Within WC, rhombohedral GaIn₄Te₃Se₂ [#166] (remark: doubtful) is found to have a near-Fermi-level density of states (DOS, window half-width ≈ 0.2 eV) of 0.468 states/eV per atom.

Within DFT (r2SCAN), an orthorhombic Cu₃Au(110) slab [#47] (6.4 Å slab) (remark: doubtful) is found to have a near-Fermi-level density of states (DOS, window half-width ≈ 0.2 eV) of 0.307 states/eV per atom.

a monoclinic CuCo₆(001) slab [#12] (14.7 Å slab) was studied in DFT (r2SCAN), where its surface energy equals 2.71 J m⁻².

Within hybrid DFT (HSE06), orthorhombic HgCd₂S₂Se [#44] is found to have a computed lowest direct band-gap energy E_dir of 1.150 eV.